Q: What does r²SCAN give for tetragonal Hf₄Fe₃Cu (P4/mmm)?
A: The average Bader charge of Hf is 1.28 e, the average Bader charge of Fe is -1.30 e and the average Bader charge of Cu is -1.19 e.

Q: What does r²SCAN give for MgNbRuAl (F-43m)?
A: The shortest Mg–Al bond length is 2.72 Å, the shortest Mg–Nb bond length is 2.72 Å and the shortest Nb–Ru bond length is 2.72 Å.

Task: estimate the r²SCAN result for Ca2Ti3O8 (C2/m).
Answer: B/G ratio 2.43, longitudinal acoustic velocity 7.72 km s⁻¹, transverse wave speed cT 3.98 km s⁻¹, Debye velocity 4.45 km s⁻¹, θD 575 K and minimum phonon thermal conductivity 1.6 W/(m K)

Q: What does r²SCAN give for orthorhombic La₃Au₂Ga₃ (Cmcm)?
A: The calculated Eg is 0.00 eV.

Q: What does r²SCAN give for orthorhombic La₂Cu₃In (Fmmm)?
A: The average Bader charge of La is 1.45 e, the average Bader charge of Cu is -0.70 e and the average Bader charge of In is -0.81 e.

Q: What does HSE06 give for ZnCrF5 (P21/c)?
A: The calculated Eg is 4.92 eV.

Task: estimate the r2SCAN + SOC result for monoclinic Ba₂GeSe₂S₂ (P2₁/m).
Answer: spin splitting ΔEVB 0.00 meV, k-linear spin-splitting coefficient of the valence band 0.00 eV Å, spin splitting of the conduction band 0.00 meV and conduction-band spin-splitting constant α 0.00 eV Å

Task: estimate the r²SCAN result for CaIrZnGa (Amm2).
Answer: volume-normalised absorption cross-section of a small spherical particle in water over 400–700 nm 18 μm²/μm³ and volume-normalised absorption cross-section of a small spherical particle in water over 700–1350 nm 5.4 μm²/μm³